First-principles data

formula	space group	system	theory	remark	result
Σ49 (853)[-111] symmetric tilt grain boundary in bcc Mo	-	-	PBEsol	not checked against measurements	interfacial work of separation 4.80 J/m²
2H-molybdenum ditelluride	-	$\mathrm{P_{Mo}}$ defect	DD-RSH-CAM	this method missed its lab check on levels	zero-phonon line (ZPL) for hole capture at q = -1 0.63 eV; structural relaxation energy after a defect of charge -1 captures a hole 0.08 eV; PL band maximum ħω_max for radiative capture of a VBM hole in charge state -1 0.55 eV; FWHM at 300 K of the luminescence from hole capture by a centre of charge -1 0.15 eV
N on O's site in amorphous InGaZnO4 of low density (4.75 g/cm³)	-	at an O site originally bonded to Ga at 1.83 Å, Ga at 1.85 Å, Zn at 1.90 Å, Fermi level at the conduction band minimum, against ½N2 and ½O2	r2SCAN	a learned potential made the glass; not checked against measurements, and a related check on crystals missed; a single hole may be bound too weakly; one site in one model	formation energy in charge state 0 4.62 eV
bare W(110)	-	reaction [C7H18NSi]* + Hf(NMe2)4 → NMe2* + [C7H18NSi]Hf(NMe2)3* (Hf(NMe2)4 = tetrakis(dimethylamido)hafnium) at a full inhibitor layer of (diethylamino)trimethylsilane (bound by SiMe3(NEt2) → SiC7H18N* + ½ H2; 2.0 per nm²), 1.48 nm² cell, gas at 10 Pa	transition-state theory on r2SCAN+rVV10	not checked against measurements; an unconfirmed saddle; the product can fall back, so it assumes a further step that takes 1 s; with estimated vibrations	log10 of the net rate per site in s⁻¹ at 150 °C, for this reaction in the absence of competing ones -24.9; log10 of the net rate per site in s⁻¹ at 250 °C, for this reaction in the absence of competing ones -21.6; log10 of the net rate per site in s⁻¹ at 350 °C, for this reaction in the absence of competing ones -20.8
dried non-crystalline SiO$_2$ with strained, surface-exposed Si and free OH at an areal density of 1.4 nm⁻²	-	C atom (bonded to 3 H and C; one of 3 alike) of intact adsorbed (2,4-dimethylpentadienyl)(ethylcyclopentadienyl)ruthenium, coverage 0.69 × 10¹⁴ cm⁻²	r2SCAN ΔSCF on r2SCAN+rVV10 geometries	not checked against measurements; one small patch, and a learned potential made the glass; the surface is metastable, as it has a lower form	core-level C 1s binding-energy shift (relative to C bonded to 3 H and C in gaseous Ru(EtCp)(dmpd), 1.51 Å from its heavy neighbour) 1.04 eV; initial-state part of the C 1s shift (relative to C bonded to 3 H and C in gaseous Ru(EtCp)(dmpd), 1.51 Å from its heavy neighbour) 1.82 eV; final-state (screening) part of the C 1s shift (relative to C bonded to 3 H and C in gaseous Ru(EtCp)(dmpd), 1.51 Å from its heavy neighbour) -0.78 eV
interstitial O in amorphous In-Ga-Zn oxide (In:Ga:Zn = 2:1:3)	-	at a site where it rests at charge 0 as a peroxide ion, with O bonded to Zn at 2.01 Å, Zn at 2.01 Å, Zn at 2.05 Å, and O bonded to Zn at 1.92 Å, In at 2.20 Å	HISS	a learned potential made the glass; not checked against measurements, and a related check on crystals missed; a single hole may be bound too weakly; one site in one model	transition level ε(0/−) measured down from the CBM 0.74 eV; transition level ε(−/2−) measured down from the CBM 1.72 eV; transition level ε(0/−) measured from the VBM 2.41 eV; transition level ε(−/2−) measured from the VBM 1.43 eV
Ti at a (10$\bar{1}$2)[1$\bar{2}$10] STGB in hcp Ru	-	substitutional at Ru site, 1.46 solute atoms/nm²	PBEsol + Landauer transport	the same calculation in r2SCAN missed its lab check on pure metals' clean boundaries; may not be converged	solute-induced increase in specific grain boundary resistance 0.018 fΩ m²; RA product 0.562 fΩ m²; average probability of electron reflection 49.4 %; specific Landauer conductance (per unit area) 0.8777 ×10¹⁵ S/m²
electron-induced dipolar dissociation of gaseous RuBr(CO)$_3$ into Br⁻ and Ru(CO)$_3$⁺	-	-	ωB97M-V//ωB97X-D3(BJ)	not checked against measurements	thermodynamic energy threshold E$_{thr}$ at 0 K 7.04 eV
Ti2Rh6B	Fm-3m	r2SCAN structure	r2SCAN with spin–orbit coupling + Boltzmann transport with a constant mean free path	the same calculation in r2SCAN missed its lab check	295 K Hall concentration (unsigned, from the mean Hall coefficient) 45.8 ×10²² cm⁻³; Hall mobility μ$_H$ at 295 K per nanometer of mean free path 0.124 cm²/(V s)
gallium arsenide (GaAs)	-	$\mathrm{Co_{Ga}}$ defect, -1 charge state with 3 unpaired e⁻, excluding scattering by free carriers	PBEsol (partly with r2SCAN force constants) + T-matrix and Boltzmann transport	the same calculation in r2SCAN missed its lab check on dopants that give free carriers; the defect's scattering is probably a little low; leaves out scattering by the defect's spin or reorientation; the change in the bonds probably reaches beyond the atoms calculated	300 K lattice thermal conductivity at a defect density of 1E17 cm-3 35.9 W/(m K); κ$_{lat}$(300 K) at a defect concentration of 1×10¹⁸ cm⁻³ 35.9 W/(m K); phonon contribution to the thermal conductivity at 300 K with 1 × 10¹⁹ defects per cm³ 35.4 W/(m K); κ$_{latt}$(300 K) at a defect concentration of 1×10²⁰ cm⁻³ 31.9 W/(m K); phonon heat conductivity for 1 × 10²¹ defects per cubic centimeter at 300 K 20.6 W/(m K)
isolated neutral S–Nb atom pair	-	lowest state found, head-on (180° c.m. scattering), c.m. energies	scalar-relativistic r2SCAN	not checked against measurements	distance of closest approach at 1000 eV 0.535 angstrom; distance of closest approach at 3000 eV 0.3637 angstrom
Si$_{27}$C$_{18}$O$_{45}$H$_{54}$ supercell representing low-k OSG (SiCOH) with 2 terminal methyls per 3 Si	-	reaction Si-CH3 + CH3OH → Si-OCH3 + CH4 of one molecule with one Si-CH3 bond, for one 1.83 Å Si–C bond selected for low transition-state energy, attacked Si coordinated by 3 O and 1 C, leaving C by 3 H and 1 Si, at 111°, 111° and 111° to the breaking bond	r2SCAN on r2SCAN+rVV10 geometries	the same calculation in r2SCAN+rVV10 missed its lab check on reaction energies; the glass is a bond-switching model	net reaction energy (zero at infinitely separated molecule and glass, byproduct evolved as free gas, exothermic negative) -1.17 eV
amorphous MoO$_3$ with an OH density of 4.1 nm⁻², as a model of native Mo oxide	-	reaction O-H* + Ru(tmm)(CO)3 → O-Ru(CO)3(tmm·H)* (Ru(tmm)(CO)3 = tricarbonyl(trimethylenemethane)ruthenium) at a full inhibitor layer of (dimethylamino)trimethylsilane (bound by SiMe3(NMe2) + H* → SiC3H9* + C2H7N; 2.7 per nm²), cell footprint 1.46 nm², gas pressure set to 10 Pa	transition-state theory on r2SCAN+rVV10	not checked against measurements; a higher saddle may lie on the way; a surface atom is drawn up, over an unknown barrier; an unconfirmed saddle; one patch of a glass that a learned potential made; with estimated vibrations	Arrhenius activation energy of the surface reaction starting from the adsorbed state at 250 °C 1.45 eV; log10 of the prefactor of the reaction from the adsorbed state in s⁻¹ at 250 °C 13.2; common logarithm of the forward reaction rate coefficient (per second, from the adsorbed state) at 250 °C -0.8; log10 of the reverse rate constant in s⁻¹ at 250 °C 2.8; log10 of the one-way (forward) rate per site in s⁻¹ at 250 °C, with no reverse reaction -10.4
silicon (Si)	-	$\mathrm{Sb_{Si}}$–$\mathrm{C_{i}}$ pair, charge +2, spin 1/2, about Cs symmetry, nucleus: Si with 1 C at 1.77 Å and 2 Si at 2.29 Å, 1.77 Å from the atom with the most spin	DD-PBE0 on HSE06 geometries	-	net unpaired spin inside the atomic Voronoi polyhedron 0.010 electrons
Si$_4$O$_5$N$_2$ glass	-	one Cl2 molecule	r2SCAN+rVV10	not checked against measurements; a learned potential made the glass; for the intact gas, which may also react with the glass	permeation energy barrier ΔE$_{perm}$ (top of the easiest pathway through the glass, with the free gas as zero), median value for 5 cells 2.64 eV; permeation barrier including zero-point energy, from the gas phase to the top of the easiest path through the glass (median over 5 cells) 2.70 eV; activation energy for diffusion, from the most stable site to the top of the easiest path through the glass (median of 5 cells) 3.15 eV; zero-point-corrected migration barrier (maximum along the most favorable pathway through the glass, referenced to the deepest site, median of 5 simulation cells) 3.18 eV
aqueous [VF4(H2O)2]⁻	-	octahedral, triplet	ωB97M-V/SMD//B3LYP-D4 with 12 explicit outer waters	-	net intrinsic atomic orbital charge of the outer-sphere water molecules -0.07 e
gas-phase ligand exchange MoH2Cp2 + Al(CH3)3 → MoH(CH3)Cp2 + AlH(CH3)2	-	-	PW6B95-D3(BJ)//ωB97X-D3(BJ)	not checked against measurements	enthalpy of activation at 298 K (singlet pathway, from separated reactants) 124.4 kJ mol⁻¹
amorphous Ga2O3	-	Ga atom (with a share of the trapped electrons; neighbours O at 1.85, 1.93 and 1.99 Å; nearest metal Ga at 2.47 Å; 1.46 Å from the defect) at an O vacancy holding one H (charge -1; as H on metal; the missing O was bonded to 4 Ga; nearest metals Ga at 1.2 Å, Ga at 1.5 Å, Ga at 3.2 Å, Ga at 3.4 Å and Ga at 3.4 Å)	r2SCAN	not checked against measurements; a learned potential made the glass; metals trap two of the electrons, and in HSE06 such forms are almost never as stable as charge +1; without the cell's charged background, about 0.2 eV higher per unit of positive charge; with the core hole its sign may differ	initial-state Ga 1s core-level binding energy shift relative to the Ga average in the defect-free film 0.29 eV; Ga 1s binding energy shift in the initial-state approximation, relative to the same atom without the defect 0.56 eV
polar orthorhombic (Pca21) ZrO2 with Nb on 12.5% of the cation sites and N on 6.25% of the anion sites	-	stress-free, one quasi-random Zr28Nb4O60N4 cell, uniform polarization reversal with the polar and spacer layers swapping roles	PBEsol	the same calculation in r2SCAN+rVV10 missed its lab check; real films switch at far lower fields	theoretical intrinsic coercivity from the steepest slope of the polarization-reversal path, forward 11.7 MV/cm; intrinsic E$_c$ from the steepest slope of the path (backward) 7.7 MV/cm
reaction Ta(N(CH3)2)5(g) + 2 SiCl4(g) + 3/2 H2(g) → TaSi2(s) + 5 HCN(g) + 5 CH4(g) + 8 HCl(g)	-	-	optB88-vdW//rev-vdW-DF2	this method missed its lab check, putting depositions too far uphill	reaction energy without zero-point or thermal corrections 12.58 eV; Δ$_r$G at 200 °C, p$_i$ = 1 bar for every gas 1.66 eV; Δ$_r$G at 300 °C, p$_i$ = 1 bar for every gas -0.35 eV; Δ$_r$G at 400 °C, p$_i$ = 1 bar for every gas -2.35 eV
a free-standing (001) film of 6 cation layers cut from tetragonal (P42/nmc) ZrO2	-	indexed on a 3.6 × 3.6 × 5.2 Å cell, with 2 HCl taken up on each face per 26 Å² cell	one-shot HSE06 on r2SCAN+rVV10 orbitals and geometries	not checked against measurements; sensitive to the arrangement of H; the k-mesh can miss a band edge	electron affinity from the bulk CBM, averaged over both surfaces 4.14 eV
the fcc Cu(111) / δ-Ni2Si(010) junction	-	listed from the bottom up, matched at 20:3 surface cells, strained by up to 2.3%, each crystal's close-packed rows turned from the last one's by 1°	PBEsol + Landauer transport	the same calculation in r2SCAN missed its lab check on sharp joins of pure metals; an idealized interface; may not be converged	RA product 0.930 fΩ m²; ⟨R⟩ for electrons impinging from the bottom Cu lead 59.6 %; averaged electron reflection probability from the overlying Ni$_2$Si side 24.4 %; specific Landauer conductance (per unit area) 0.4519 ×10¹⁵ S/m²
amorphous Si$_3$N$_4$ surface with 4.3 NH$_2$ nm⁻² and 4.3 NH nm⁻²	-	reaction N-H* + Hf(OtBu)4 → N-Hf(OtBu)3* + tBuOH (Hf(OtBu)4 = tetrakis(tert-butoxo)hafnium) at a full inhibitor layer of acetic acid (bound by AcOH + NH2* → C2H3O2* + NH3; 4.3 per nm²), cell footprint 1.16 nm², gas pressure set to 10 Pa	transition-state theory on ωB97M-V//r2SCAN+rVV10	not checked against measurements; from a constrained structure, not a true saddle; its edge-sharing tetrahedra may be unusually reactive; one patch of a glass that a learned potential made; the slab has a lower form; with estimated vibrations	log10 of the reaction probability per surface collision at 250 °C -22.5
Mn on free-standing 1L h-BN with a single-ring hexavacancy	-	-	HSE06+rVV10 on r2SCAN+rVV10 geometries	the same calculation in r2SCAN+rVV10 missed its lab check	binding energy at the global-minimum site with respect to the free atom, positive if bound 4.62 eV; energy at the most stable site relative to an adatom on the pristine sheet -4.44 eV